Simulation summary

Task: estimate the PBEsol + dilute-defect thermodynamics result for Al3V (I4/mmm) (0.2 at.% excess V, D022 structure) (remark: the same calculation in r2SCAN missed its lab check on diffusion in compounds; a lower path may exist; uses lower magnetic states in which it wasn't relaxed).
Answer: Q_eff for basal-plane diffusion via divacancies at 300 °C, E_f + E_m 5.60 eV

Task: estimate the r²SCAN + dilute-defect thermodynamics result for TiSi₂ (Fddd, #70) (0.2 at.% excess Ti, with a the shortest axis and c the longest) (remark: this method missed its lab check on diffusion in compounds; a lower path may exist).
Answer: Q_2V,eff (∥ b, 300 °C), E_f,2V + E_m,2V 6.90 eV

Q: What does RPBE + dilute-defect thermodynamics give for Pd₂Si (P6̄2m, #189) (0.2 at.% excess Pd) (remark: the same calculation in r2SCAN missed its lab check on diffusion in compounds; a lower path may exist; may depend on the cell's size; the crystal distorts easily, so it may depend on the cell)?
A: The Q_eff for basal-plane diffusion via divacancies at 300 °C, E_f + E_m is 2.28 eV.